{"compound": "hydroxylated monoclinic HfO2(-111), with 2.3 terminal OH and 2.3 bridging OH per nm²", "system": "surface Hf atom (bonded to 6 O, and to N of the adsorbate; 1.6 Å below the adsorbate-free surface's top heavy atom) beside intact adsorbed imidazole, coverage 0.76 per nm²", "method": "r2SCAN+rVV10", "d_min(Hf–O) [Å]": 2.05, "longest Hf–O bond length [Å]": 2.24, "Hf–N(ads) bond length [Å]": 2.33}
{"compound": "fourth transition state in the aqueous cleavage of the Si-O bond of SiF3-OSi(OH)3 (a cluster model of SiO2) by HF with H3PO4", "system": "3 further explicit waters, etchant at 1 mol/L, its parts already together, associative path; at this point: H transfer", "method": "B3LYP-D4/C-PCM", "silicon–oxygen separation along the bond to the leaving group [Å]": 1.930, "imag. freq. (abs. value) [cm⁻¹]": 187}
{"compound": "sinoite (disilicon dinitride oxide)", "system": "H-for-O substitution", "method": "DD-RSH-CAM", "remark": "the carriers may be the host's own; a charge may not be stable; this method missed its lab check on levels", "ZPL for capture of a valence-band hole (initial charge state 0) [eV]": 4.87, "dFC (hole capture, initial charge state 0) [eV]": 0.93, "mean phonon energy ħω for hole capture at q = 0 [meV]": 96, "lower bound on the Huang–Rhys factor S for hole capture in charge state 0": 9.6, "classical barrier for nonradiative hole capture in charge state 0 [eV]": 4.18, "peak emission energy Eem for hole capture at charge 0 (if radiative) [eV]": 3.94}
{"compound": "layer of adsorbed SiCl on silicon-terminated TaSi2 (10-12)", "system": "1.53 nm² cell", "method": "rev-vdW-DF2", "remark": "not checked against measurements", "integral formation energy per adsorbate at 0.7 nm⁻² coverage, vs. SiH4(g), HCl(g) and H2(g) [eV]": -1.59, "integral formation energy per adsorbate at 2.6 nm⁻² coverage, vs. SiH4(g), HCl(g) and H2(g) [eV]": -1.63, "integral formation energy per adsorbate at 3.9 nm⁻² coverage, vs. SiH4(g), HCl(g) and H2(g) [eV]": -1.63, "integral formation energy per adsorbate at 7.9 nm⁻² coverage, vs. SiH4(g), HCl(g) and H2(g) [eV]": -1.35, "integral formation energy per adsorbate at 8.5 nm⁻² coverage, vs. SiH4(g), HCl(g) and H2(g) [eV]": -1.27, "integral formation energy per adsorbate at 11.8 nm⁻² coverage, vs. SiH4(g), HCl(g) and H2(g) [eV]": -0.87}
{"compound": "amorphous InGaZnO4 quenched at 3 K/ps", "system": "In atom (neighbours O at 2.10, 2.15, 2.23, 2.32 and 2.50 Å; H at 1.77 Å; nearest metal Zn at 2.78 Å; 1.77 Å from the defect) at an O vacancy holding one H (charge -1; as H on metal; the missing O was bonded to 2 In and 1 Ga; nearest metals Ga at 1.7 Å, In at 1.8 Å, In at 2.2 Å, Ga at 3.3 Å and Zn at 3.5 Å)", "method": "LAK ΔSCF on r2SCAN geometries", "remark": "not checked against measurements; a learned potential made the glass; it may ionize in a larger cell; metals trap two of the electrons, and in HSE06 such forms are almost never as stable as charge +1; without the cell's charged background, about 0.2 eV higher per unit of positive charge", "In 3d core-level binding energy shift relative to the In average in the defect-free film [eV]": -0.31}
{"compound": "VZn3", "space_group": "Pm-3m, #221", "method": "RPBE//rev-vdW-DF2", "remark": "not checked against measurements", "formation enthalpy [eV per atom]": -0.04}
{"compound": "the Al vacancy on Al-terminated C2/m CuAl(11-1)", "system": "top atoms shifted to the lowest form found in the cut's own cell, cell with β = 125°", "method": "r2SCAN meta-GGA", "remark": "this method missed its lab check on pure metals' adatoms; its lowest form is Al vacancy plus Al on Cu's site plus Cu on Al's site; another, rearranged cut of this plane is lower; this form of the face wouldn't be stable in equilibrium; the path runs obliquely to this direction", "activation energy for migration along [1-10] [eV]": 1.68, "Arrhenius activation energy for diffusion (formation + migration) in direction [1-10], stoichiometric material at 300 °C [eV]": 2.08, "E_saddle (along [1-10], relative to the unreconstructed defect) [eV]": 1.67, "migration barrier across [1-10] [eV]": 1.68, "activation energy for diffusion perpendicular to [1-10] (formation + migration), stoichiometric crystal at 300 °C [eV]": 2.08, "ETS − E(unreconstructed defect) for migration across [1-10] [eV]": 1.67}
{"compound": "Ta(NtBu)(NEt2)3 adsorbed on β-Si3N4(0001) with 6.0 OH and 6.0 NH per nm²", "system": "coverage 0.67 per nm², reacted: TaC16H40N4 (with H from the surface, unbound)", "method": "RPBE-D3//r2SCAN+rVV10", "remark": "not checked against measurements; the surface is metastable, as it has a lower form; other products may be lower", "reactive adsorption energy from the gas (negative if exothermic) [eV]": -1.38}
{"compound": "In-site Ag in free-standing InSe single layer", "method": "rev-vdW-DF2", "lowest-energy charge state for a mid-gap Fermi level [e]": 0.00}
{"compound": "non-crystalline In–Ga–Zn oxide with [In]:[Ga]:[Zn] = 5:1:3", "system": "O atom (of a hydroxyl; neighbours Zn at 2.03 Å (which has 4 O), Zn at 2.08 Å (4 O), In at 2.28 Å (6 O); H at 0.996 Å; 1.0 Å from the defect) at interstitial H (charge +1; as a hydroxyl; nearest metals Zn at 2.3 Å, Zn at 2.6 Å, In at 2.6 Å, In at 2.6 Å and Ga at 2.8 Å)", "method": "r2SCAN meta-GGA", "remark": "such values missed their lab check; a learned potential made the glass", "nuclear quadrupole coupling constant C_Q of ¹⁷O [MHz]": -4.15, "quadrupole asymmetry parameter η": 0.39}
{"compound": "SH-substituted 1T-PtSe2 single layer, SH on the Se sublattice, free-standing", "method": "dielectric-dependent range-separated hybrid r2SCAN", "highest thermodynamically stable charge state [e]": 1, "minimum stable defect charge q_min [e]": -1}
{"compound": "gaseous WHCl3⁻", "system": "quartet, anion of: trichlorohydridotungsten", "method": "ωB97X-D3(BJ)", "W partial atomic charge (Hirshfeld) [e]": 0.17, "H partial atomic charge (Hirshfeld) [e]": -0.14, "net charge on each Cl atom from Hirshfeld population analysis [e]": -0.35, "Hirshfeld spin population ρ_spin(W)": 2.53, "Hirshfeld spin population ρ_spin(H)": 0.04, "Hirshfeld spin population on each Cl atom": 0.15}
{"compound": "free-standing β-Ga2O3 (001) slab (C2/m phase) with 6 cation layers", "system": "indexed on a 12.2 × 3.0 × 5.8 Å cell, 2×1 cell, with 2 HF taken up on each face per 37 Å² cell", "method": "r2SCAN+rVV10", "remark": "not checked against measurements", "eff. coordination no., cation layer 1 from the surface, avg. of both faces": 4.9, "eff. coordination no., cation layer 2 from the surface, avg. of both faces": 4.9, "eff. coordination no., cation layer 3 from the surface, avg. of both faces": 4.9}
{"compound": "a 6-atom Ni cluster on bare NiAl(110)", "system": "lowest form found, unreacted with the surface", "method": "r2SCAN+rVV10", "remark": "this method missed its lab check", "energy gain per atom on clustering of isolated adatoms (positive if clustering is favorable) [eV]": 0.43, "E/atom above the bulk metal [eV]": 0.77, "mean adsorption energy per atom relative to free atoms (positive = exothermic) [eV]": 4.08, "energy required to break up into separate 3- and 3-atom clusters on the surface [eV]": 1.08}
{"compound": "the gas-phase oxidative addition RhCl(CO) + CH3OH → RhH(CH3O)Cl(CO)", "method": "transition-state theory with Eckart tunneling on CCSD(T)//ωB97X-D3(BJ)", "remark": "the same calculation in ωB97M-V missed its lab check on rates; needs a change of spin, so may be far slower; may be far slower at low pressure; its basis overbinds saddles with such heavy atoms, so the barrier is probably too low", "log₁₀ k∞ at 100 °C (singlet PES, k∞ in cm³ molec⁻¹ s⁻¹)": -15.9, "log₁₀ k∞ at 200 °C (singlet PES, k∞ in cm³ molec⁻¹ s⁻¹)": -15.5, "log₁₀ k∞ at 300 °C (singlet PES, k∞ in cm³ molec⁻¹ s⁻¹)": -15.2, "log₁₀ k∞ at 400 °C (singlet PES, k∞ in cm³ molec⁻¹ s⁻¹)": -15.0}
{"compound": "gas-phase reaction NbF3 → NbF2 + F", "method": "a collision-limit estimate on ωB97M-V//PBE0-D3(BJ)", "remark": "not checked against measurements; a ground state's spin is unsure", "upper limit of log10 k∞ (k∞ in s⁻¹) at 200 °C": -45.0, "upper limit of log10 k∞ (k∞ in s⁻¹) at 300 °C": -34.3, "upper limit of log10 k∞ (k∞ in s⁻¹) at 400 °C": -26.8}
{"compound": "amorphous TiO2 surface with an OH density of 4.1 nm⁻²", "system": "reaction [C2H5O]* + Ru(tmm)(CO)3 → [C2H5O]Ru(tmm)(CO)2* + CO (Ru(tmm)(CO)3 = tricarbonyl(trimethylenemethane)ruthenium) at a full inhibitor layer of ethanol (bound by EtOH + OH* → C2H5O* + H2O; 4.1 per nm²), 1.46 nm² cell", "method": "ωB97M-V//r2SCAN+rVV10", "remark": "not checked against measurements; an unconfirmed saddle; one patch of a glass that a learned potential made", "ETS relative to the separated reactants [eV]": 0.83, "barrier height measured from the adsorbed state [eV]": 1.58}
{"compound": "substitutional Mg at a site 5.4 Å below the Cu(100) surface", "method": "BEEF-vdW on rescaled rev-vdW-DF2 geometries", "remark": "the same calculation in rev-vdW-DF2 missed its lab check on pure metals", "Mg-for-Cu substitution energy vs. solid magnesium and copper [eV]": -0.17}
{"compound": "freestanding (010)-oriented Hf0.5Zr0.5O2 thin film 6 cation layers thick, cut from the ferroelectric orthorhombic Pca2_1 phase", "system": "polar axis c, Hf and Zr in alternate planes, with 2 H2O taken up on each face per 27 Å² cell", "method": "r2SCAN on r2SCAN+rVV10 geometries", "remark": "not checked against measurements; sensitive to the arrangement of H", "absolute difference in E_vac between the top and bottom surfaces [eV]": 0.00}
{"compound": "gaseous GeH3(OSiMe3)", "system": "name: (trimethylsiloxy)germane", "method": "PBE0-D3(BJ)//ωB97X-D3(BJ)", "remark": "not checked against measurements", "ionisation energy (vertical) [eV]": 9.57, "adiabatic ionisation energy [eV]": 8.90}
{"compound": "atomic F adsorbed on hydroxylated α-Al2O3(0001), with 15.3 bridging OH per nm²", "system": "coverage 0.73 per nm², reacted: HF (with H from the surface, unbound)", "method": "rev-vdW-DF2//r2SCAN+rVV10", "remark": "not checked against measurements; other products may be lower", "reactive adsorption energy from the gas (negative if exothermic) [eV]": -2.09}
{"compound": "polar o-HfO2 with 3.12% of the cations replaced by Be and 1.56% of the O sites left vacant as compensation", "system": "(111) film at 0% biaxial strain, one quasi-random Hf31BeO63 cell, single domain, axis 1 the long one and 3 along the polarization as counted from fluorite", "method": "r2SCAN+rVV10", "remark": "not checked against measurements", "stiffness coefficient C44 [GPa]": 94, "stiffness coefficient C55 [GPa]": 91, "stiffness coefficient C66 [GPa]": 129}
{"compound": "bare (110) face of molybdenum", "system": "reaction MoOF4 → MoOF3* + F* at a full inhibitor layer of bis(dimethylamino)dimethylsilane (bound by SiMe2(NMe2)2 → SiC6H17N2* + ½ H2; 2.0 per nm²), less one molecule per cell,, 1.54 nm² cell, gas at 10 Pa", "method": "transition-state theory on optB88-vdW//r2SCAN+rVV10", "remark": "not checked against measurements; with estimated vibrations", "Arrhenius Ea of the reaction from the adsorbed state at 400 °C [eV]": 0.14, "log10 of the surface reaction rate constant relative to the adsorbed state, k in s⁻¹, T = 400 °C": 12.2, "log10 of the reverse rate constant in s⁻¹ at 400 °C": 10.1, "log10(r_fwd / s⁻¹) per site at 400 °C, reverse reaction neglected": 4.2}
{"compound": "gaseous ZrOCl⁻", "system": "singlet, anion of: chlorooxozirconium", "method": "B2GP-PLYP-D3(BJ)//ωB97X-D3(BJ)", "Eel(S = 1) − Eel(S = 0) [eV]": 0.24}
{"compound": "polar orthorhombic (Pca21) ZrO2 with Al on 6.25% of the cation sites and compensating vacancies on 1.56% of the O sites", "system": "clamped to the polar phase's (001) plane at -2% biaxial strain, in its own lowest orientation, one quasi-random Zr30Al2O63 cell", "method": "DFT-LDA", "remark": "not checked against measurements", "energy relative to the polar orthorhombic Pca2_1 film [meV per formula unit]": -20.7}
{"compound": "aluminum", "space_group": "Fm-3m, #225", "system": "Pb replacing Al at the peak of the γ-surface path for a 1/6[11-2] displacement on (111)", "method": "PBEsol on r2SCAN geometries", "remark": "not checked against measurements", "segregation energy at the site closest to the fault plane (negative = bound) [eV]": -0.203}
{"compound": "purple plague", "space_group": "Fm-3m, #225", "system": "Au vacancy", "method": "r2SCAN meta-GGA", "relaxation volume in a 96-site supercell [Å3]": -9.7}
{"compound": "gas-phase reaction BHF2 → BF + HF", "method": "rev-vdW-DF2//PBE0-D3(BJ)", "remark": "not checked against measurements", "molar reaction enthalpy at 298 K [kJ mol⁻¹]": 363.8}
{"compound": "gas-phase reaction Ru(chd)(CO)2 + Si(OH)(CH3)(OSiH3)2 → RuH(OSi(CH3)(OSiH3)2)(chd)(CO)2", "system": "second reactant: a molecular model of a silanol beside a methyl; surface modeled: a low-k organosilicate; chd: 1,3-cyclohexadiene", "method": "PBE0-D3(BJ)//ωB97X-D3(BJ)", "remark": "not checked against measurements; part of the path wasn't followed, so the barrier may be higher", "H(TS) − H(separated reactants) at 298 K on the singlet (S = 0) surface [kJ mol⁻¹]": 66.5}
{"compound": "alpha-quartz silica", "system": "C-for-Si substitution adjacent to a Sn-for-Si substitution, charge +1, spin 1/2, about C1 symmetry, nucleus: O with 1 Si at 1.67 Å, with the most spin", "method": "HSE06 hybrid DFT", "p-orbital spin population in the atom's PAW sphere [electrons]": 0.720}
{"compound": "single S atom on a pristine freestanding h-BN monolayer", "method": "r2SCAN+rVV10", "remark": "bonds of the sheet break open; the atom probably desorbs more easily than it passes", "zero-point correction to the barrier to pass through the sheet from where it lands [eV]": 0.02}
{"compound": "cobalt aluminide", "space_group": "Pm-3m, #221", "system": "interstitial F, most stable site, F next to 2 Al and 2 Co", "method": "r2SCAN meta-GGA", "remark": "run without spin, though r2SCAN would give the crystal moments", "shortest fluorine-aluminum distance [Å]": 1.86, "shortest fluorine-cobalt distance [Å]": 1.86, "d(F–nearest ideal Co site) [Å]": 1.49}